First-principles data

compound  space group  system  theory  electron affinity [eV]  measured
Mg4ZnO5  Immm  (010) surface, 4.2 Å film  DFT-PBEsol  2.4  -
AlInCu2Se4 (11-20)  #164  7.9 Å film  DFT-PBE  4.0  -
Si2N2O  -  slab cut parallel to the (110) plane, about 9 Å thick, with As for the outermost N  PW91  4.6  -
antifluorite Li2Se (110)  #225  8.5 Å film  MS2  1.7  -
SnTiPb2O6 (010)  #38  4.0 Å film  DFT (LDA)  4.2  -
AgAlTe2  P3m1  (11-20) surface, 8.8 Å film  DFT-PBEsol  4.1  -
AlGaN2 (110)  #123  18.6 Å film  PBE0@PBE  2.8  -
alpha-quartz SiO2  P3121  (0001) surface, 7.3 Å film  DFT-PBEsol  5.0  SiO2 (amorphous): electron affinity = 0.9 eV (298 K)
brookite TiO2 (010)  #61  13.9 Å film  DFT-PBE  5.5  TiO2 (phase not stated): electron affinity = 4.1 eV
GeSi5  I-4m2  (100) surface, 5.9 Å film, hydrogen-capped  DFT-PBE  3.3  -
AlGa2P3 (100)  #119  3.9 Å film  HSE06@PBE  3.4  -
CdCl2-type CoCl2  #166  nanosheet, 1 layer  LAK  5.3  -
Nb2O5 (010)  #59  12.9 Å film  HSE06@PBE  3.9  Nb2O5 (phase not stated): electron affinity = 4.25 eV
Cs6O2ICl (11-20)  #187  12.2 Å film  DFT (LDA)  1.4  -
lithium niobate-type ZnGeO3 (11-20)  -  10.2 Å film  DFT-PBE  5.8  -
wurtzite CdO (10-10)  -  15.7 Å film  DFT-PBEsol  5.5  -
CuPt-ordered Ga2PAs (11-20)  -  3.9 Å film  PW91  3.6  -
SnO2 (0001)  #152  10.4 Å film  DFT-PBEsol  5.6  SnO2 (P42/mnm): electron affinity = 4.9 eV
In3GaSe3S  Pm  sheet, 1 layer  HSE06@PBE  4.1  -
SrF2  -  slab cut parallel to the (110) plane, about 8 Å thick, with Pb for the outermost Sr  DFT-PBE  1.7  -
monoclinic AlGaO3 (100)  -  11.8 Å film  DFT-PBEsol  3.9  -
Ga2Al3Sb5  Cm  (11-20) surface, 6.5 Å film  DFT-HSE06  4.6  -
HgCd2S2Te (11-20)  #156  8.6 Å film  DFT-r2SCAN  4.2  -
chalcopyrite InAgS2 (110)  -  8.4 Å film  HSE06@PBE  4.4  -
Zr2Hf2Te3Se3S2  -  nanosheet  DFT-r2SCAN  5.0  -
Na2S  -  (111) film, about 11 Å thick  MS2  1.3  -
β-GaS  P63/mmc  sheet, 3 layers  DFT (LDA)  4.3  -
beta-NaFeO2-type GaLiS2 (010)  -  15.8 Å film  DFT-r2SCAN  3.2  -
orthorhombic MgGeN2 (100)  #33  5.5 Å film  r²SCAN+D3(BJ)-ATM  3.2  -
rock-salt MgO (110)  -  7.5 Å film  revTPSS  2.5  MgO (Fm-3m): electron affinity = 1.2 eV
B3 AlSb (110)  -  6.5 Å film  DFT-HSE06  4.7  electron affinity = 3.6 eV (single crystal, (110) face, 300 K)
SnSi2Ge3 (11-20)  #156  4.0 Å film, hydrogen-capped  DFT-r2SCAN  2.8  -